Simulation summary

crystal & functional & remark & result \\
\hline
one Bi atom on a substrate-free 1H-MoSe₂ single layer with an isolated Se vacancy in the upper atomic plane of Se & HSE06+rVV10 on r²SCAN+rVV10 geometries & the same calculation in r2SCAN+rVV10 missed its lab check; the saddle is unconfirmed & transition-state energy for penetration relative to the free atom 3.07 eV; transition-state energy for passing through the sheet, relative to an adatom on the pristine sheet 3.46 eV \\
single Li atom on suspended single-layer GaSe with one V_Se in the top face & r²SCAN+rVV10 & this method missed its lab check & transition-state energy for penetration relative to the free atom -1.04 eV; ETS for penetration vs. bulk Li 0.58 eV; transition-state energy for passing through the sheet, relative to an adatom on the pristine sheet -0.05 eV \\
one Mo adatom on freestanding perfect 1H-WSe₂ monolayer with the in-plane lattice expanded by 4% biaxially & HSE06+rVV10 on r²SCAN+rVV10 geometries & the same calculation in r2SCAN+rVV10 missed its lab check; may not be converged & transition-state energy for penetration relative to the free atom -0.55 eV \\
one Re atom on free-standing monolayer 1T-SnS2 with two S vacancies, one in each face and as close as they can be & r²SCAN+rVV10 & this method missed its lab check; the top is a crossing of two electronic states; a second code binds it more weakly & transition-state energy for penetration relative to the free atom -4.38 eV \\
one Si atom on free-standing graphene with a divacancy & rev-vdW-DF2 on r²SCAN+rVV10 geometries & r2SCAN+rVV10 missed the one such barrier measured; partly strain, at r2SCAN+rVV10's lattice constant & transition-state energy for permeation relative to the free atom -2.55 eV \\
one Sb atom on free-standing monolayer h-BN with a four-atom hole (one N and its three neighbours) & r²SCAN+rVV10 & this method missed its lab check; the top is a crossing of two electronic states & transition-state energy for penetration relative to the free atom -6.80 eV; ETS for penetration vs. bulk Sb -4.01 eV; transition-state energy for passing through the sheet, relative to an adatom on the pristine sheet -6.64 eV \\
one Ta atom on free-standing monolayer 1H-MoSe2 with one Se vacancy in the upper face & rev-vdW-DF2 on r²SCAN+rVV10 geometries & the same calculation in r2SCAN+rVV10 missed its lab check; the path crosses beside the opening & transition-state energy for penetration relative to the free atom -1.85 eV; transition-state energy for passing through the sheet, relative to an adatom on the pristine sheet 0.49 eV \\
one B atom on free-standing monolayer h-BN with a divacancy & HSE06-D3(BJ) on r²SCAN+rVV10 geometries & r2SCAN+rVV10 missed the one such barrier measured; changing places with one of the sheet's atoms may be far easier; partly strain, at r2SCAN+rVV10's lattice constant & transition-state energy for permeation relative to the free atom -10.51 eV; energy relative to an adatom on the pristine sheet (at the transition state for passing through) -9.92 eV \\
one Cl atom on free-standing monovacancy (V_C) graphene & r²SCAN+rVV10 & r2SCAN+rVV10 missed the one such barrier measured & transition-state energy for permeation relative to the free atom 1.12 eV; energy relative to ½ Cl2 (at the transition state for passing through) 2.41 eV \\
single Ta atom on freestanding pristine monolayer 1T-SnS₂ & HSE06+rVV10 on r²SCAN+rVV10 geometries & the same calculation in r2SCAN+rVV10 missed its lab check; may not be converged & transition-state energy for penetration relative to the free atom -5.07 eV \\
single Ta atom on freestanding pristine monolayer 1H-WSe₂ & rev-vdW-DF2 on r²SCAN+rVV10 geometries & the same calculation in r2SCAN+rVV10 missed its lab check; the highest hop lies on one face, not in the crossing & transition-state energy for penetration relative to the free atom -1.52 eV \\
one Ir atom on free-standing pristine monolayer 1T-ZrS2 & rev-vdW-DF2 on r²SCAN+rVV10 geometries & the same calculation in r2SCAN+rVV10 missed its lab check; may not be converged & transition-state energy for penetration relative to the free atom -3.81 eV \\
isolated Bi atom on defective free-standing ML 1T-SnS₂ (one V_S, upper S sublayer) & rev-vdW-DF2 on r²SCAN+rVV10 geometries & the same calculation in r2SCAN+rVV10 missed its lab check; may not be converged & transition-state energy for penetration relative to the free atom -0.29 eV; transition-state energy for passing through the sheet, relative to an adatom on the pristine sheet 1.13 eV \\
Rh adatom on free-standing graphene with a F-passivated six-atom pore (one ring missing), one F on each of the 6 rim atoms & rev-vdW-DF2 on r²SCAN+rVV10 geometries & the same calculation in r2SCAN+rVV10 missed its lab check & transition-state energy for penetration relative to the free atom -0.62 eV; transition-state energy for passing through the sheet, relative to an adatom on the pristine sheet 1.15 eV \\
single W atom on freestanding pristine monolayer 1H-WSe₂ & HSE06+rVV10 on r²SCAN+rVV10 geometries & the same calculation in r2SCAN+rVV10 missed its lab check & transition-state energy for penetration relative to the free atom -0.64 eV \\
one manganese atom on an unsupported 1T-PtSe₂ monolayer with two selenium vacancies, one on each side, at the closest possible distance & r²SCAN+rVV10 & this method missed its lab check & transition-state energy for penetration relative to the free atom -3.56 eV; ETS for penetration vs. bulk Mn -0.11 eV; transition-state energy for passing through the sheet, relative to an adatom on the pristine sheet -1.50 eV \\